First-principles data

| Crystal | System | Method | Remark | Result |
|---|---|---|---|---|
| clean (100) surface of TiN | reaction MoO2Cl2 → MoO2Cl* + Cl* at a full inhibitor layer of 1-hexyne (bound by BuCCH → C6H9* + ½ H2; 5.6 per nm²), 1.78 nm² cell, gas at 10 Pa | transition-state theory on optB88-vdW//r²SCAN+rVV10 | not checked against measurements; from a constrained structure, not a true saddle; the top may be a constrained point on the way into the layer; with estimated vibrations | log10 of the net rate per site in s⁻¹, ignoring competing reactions (250 °C) -2.8; log10 of the net rate per site in s⁻¹, ignoring competing reactions (400 °C) -2.3; log10 of the net rate per site in s⁻¹, ignoring competing reactions (550 °C) -1.9 |
| bare Cu(111) | reaction phenol → C6H5O* + H* (by C-H scission), 0.88 nm² cell, gas at 10 Pa | transition-state theory on r²SCAN+rVV10 | this method missed its lab check on sticking probabilities; assumes that the H is carried off; with estimated vibrations | log10 of the net rate per site in s⁻¹, ignoring competing reactions (150 °C) -4.8; log10 of the net rate per site in s⁻¹, ignoring competing reactions (250 °C) -3.9; log10 of the net rate per site in s⁻¹, ignoring competing reactions (350 °C) -3.3; log10 of the net rate per site in s⁻¹, ignoring competing reactions (450 °C) -2.8 |
| amorphous SiO2 film surface with an areal OH density of 4.1/nm² | reaction O-H* + Ru(acac)2(CO)2 → O-Ru(acac)(CO)2* + Hacac (Ru(acac)2(CO)2 = bis(acetylacetonato)dicarbonylruthenium) at a full inhibitor layer of acetic acid (bound by AcOH + OH* → C2H3O2* + H2O; 3.4 per nm²), 1.45 nm² cell, gas at 10 Pa | transition-state theory on HSE06-D3(BJ)//r²SCAN+rVV10 | not checked against measurements; crowded by its periodic images; from a constrained structure, not a true saddle; one patch of a glass that a learned potential made; other bonds change too; the slab has a lower form; with estimated vibrations | log10 of the net rate per site in s⁻¹, ignoring competing reactions (150 °C) -20.9; log10 of the net rate per site in s⁻¹, ignoring competing reactions (250 °C) -17.7; log10 of the net rate per site in s⁻¹, ignoring competing reactions (350 °C) -15.5 |
| adsorbate-free amorphous Al2O3 | reaction O-[C4H12NSi]* + MoO2Cl2 → O-MoOCl2(O[C4H12NSi])* at a full inhibitor layer of (dimethylamino)trimethylsilane (bound by SiMe3(NMe2) → SiC4H12N* + CH3*; 0.9 per nm²), 1.11 nm² cell, gas at 10 Pa | transition-state theory on HSE06-D3(BJ)//r²SCAN+rVV10 | not checked against measurements; an unconfirmed saddle; one patch of a glass that a learned potential made; the product can fall back, so it assumes a further step that takes 1 s; with estimated vibrations | log10 of the net rate per site in s⁻¹, ignoring competing reactions (250 °C) -13.3; log10 of the net rate per site in s⁻¹, ignoring competing reactions (400 °C) -10.4; log10 of the net rate per site in s⁻¹, ignoring competing reactions (550 °C) -9.7 |
| β-Si3N4(0001) with 6.0 Si-H and 6.0 NH per nm² | reaction RuO4 → RuO4(H)* (in which the surface's Si-H bond parts, with what it took from the surface in brackets), 1.50 nm² cell, gas at 10 Pa | transition-state theory on rev-vdW-DF2//r²SCAN+rVV10 | this method missed its lab check on sticking probabilities; an electron probably moves on adsorption; the path was followed in a higher electronic state; with estimated vibrations | log10 of the net rate per site in s⁻¹, ignoring competing reactions (150 °C) 1.9; log10 of the net rate per site in s⁻¹, ignoring competing reactions (250 °C) 1.8; log10 of the net rate per site in s⁻¹, ignoring competing reactions (350 °C) 1.7; log10 of the net rate per site in s⁻¹, ignoring competing reactions (450 °C) 1.7 |
| pristine Ru(0001) | reaction [C5H7O2]* + Ru(cymene)(chd) → [C5H7O2]Ru(cymene)* + chd (Ru(cymene)(chd) = (1,3-cyclohexadiene)(p-cymene)ruthenium) at a full inhibitor layer of acetylacetone (enol) (bound by Hacac → C5H7O2* + ½ H2; 2.5 per nm²), less one molecule per cell,, 1.57 nm² cell, gas at 10 Pa | transition-state theory on optB88-vdW//r²SCAN+rVV10 | not checked against measurements; a spectator ligand has slipped on or left its metal; from a constrained structure, not a true saddle; other bonds change too; the true top may be higher; with estimated vibrations | log10 of the net rate per site in s⁻¹, ignoring competing reactions (150 °C) -2.9; log10 of the net rate per site in s⁻¹, ignoring competing reactions (250 °C) -2.9; log10 of the net rate per site in s⁻¹, ignoring competing reactions (350 °C) -2.9 |
| amorphous HfO2 film surface with an areal OH density of 6.7/nm² | reaction O-H* + HfCp(NMe2)3 → O-Hf(C5H5)(NMe2)2* + HNMe2 (HfCp(NMe2)3 = (cyclopentadienyl)tris(dimethylamido)hafnium) at a full inhibitor layer of methanethiol (bound by MeSH + OH* → CH3S* + H2O; 3.3 per nm²), 1.19 nm² cell, gas at 10 Pa | transition-state theory on ωB97M-V//r²SCAN+rVV10 | not checked against measurements; a spectator ligand has slipped on or left its metal; one patch of a glass that a learned potential made; the top may be a constrained point on the way into the layer; with estimated vibrations | log10 of the net rate per site in s⁻¹, ignoring competing reactions (150 °C) -16.5; log10 of the net rate per site in s⁻¹, ignoring competing reactions (250 °C) -14.8; log10 of the net rate per site in s⁻¹, ignoring competing reactions (350 °C) -13.5 |
| pristine W(110) | reaction APTES → C9H22NO3Si* + H* (by C-H scission; APTES = (3-aminopropyl)triethoxysilane), 1.13 nm² cell, gas at 10 Pa | transition-state theory on r²SCAN+rVV10 | this method missed its lab check on sticking probabilities; with estimated vibrations | log10 of the net rate per site in s⁻¹, ignoring competing reactions (150 °C) 4.2; log10 of the net rate per site in s⁻¹, ignoring competing reactions (250 °C) 4.2; log10 of the net rate per site in s⁻¹, ignoring competing reactions (350 °C) 4.2; log10 of the net rate per site in s⁻¹, ignoring competing reactions (450 °C) 4.1 |
| (2×1)-reconstructed Si0.5Ge0.5(100) with each dimer atom capped by one H | reaction Si-H* + SiH2Cl2 → Si-Cl* + SiH3Cl, 1.22 nm² cell, gas at 10 Pa | transition-state theory on ωB97M-V//r²SCAN+rVV10 | r2SCAN+rVV10 missed its lab check on sticking probabilities; one random arrangement of the alloy; with estimated vibrations | log10 of the net rate per site in s⁻¹, ignoring competing reactions (150 °C) -14.6; log10 of the net rate per site in s⁻¹, ignoring competing reactions (250 °C) -11.7; log10 of the net rate per site in s⁻¹, ignoring competing reactions (350 °C) -9.7; log10 of the net rate per site in s⁻¹, ignoring competing reactions (450 °C) -8.3 |